DFT results

Compound  Space group  Case  Method  r_min(P–Ga), charge state q = +1 [angstrom]  r_min(P–As), charge state q = 0 [angstrom]  r_min(P–Ga), charge state q = -1 [angstrom]
Ga7AlAs8  No. 216  P_i center, ordered alloy  DD-RSH-CAM  2.23  2.29  2.25